Simulation summary

With PW91, we obtain for monoclinic FeNi$_{3}$ (space group C2/m, no. 12) a density of states within about 0.2 eV of the Fermi level of 1.210 states/eV per atom, a mean Fermi velocity of 2.534 10⁵ m/s, a spin polarisation near the Fermi level of -72.91 % and a largest spin moment on one atom of 2.736 μB. When FeNi3 (Cu3Au type (L1_2), Pm-3m) is measured, the ordered moment is 2.97 μB (for Fe, 298 K, neutron diffraction and magnetization). Calculations on Cd2Hg2ZnTe5 (space group Imm2) with LDA yield a shear modulus (Hill average) of 14.86 GPa, a Young's modulus (Hill average) of 40.58 GPa, a Poisson's ratio (Hill average) of 0.365, a longitudinal speed of sound in a polycrystal of 3.200 km/s and a transverse speed of sound in a polycrystal of 1.475 km/s. Calculations on TiO$_{2}$(B) (space group C2/m, no. 12) (+1.5% biaxial strain in the (100) plane) with PBEsol yield a longest distance from Ti to its first shell of neighbours of 2.142 Å and a strain normal to the (100) plane of -1.504 %. With PBEsol, we obtain for marcasite-type RuAs$_{2}$ a calculated band gap of 0.45 eV. Experiment gives RuAs2 (Pnnm) an optical gap of 0.8 eV (powder, 295 K, approximate, diffuse reflectance).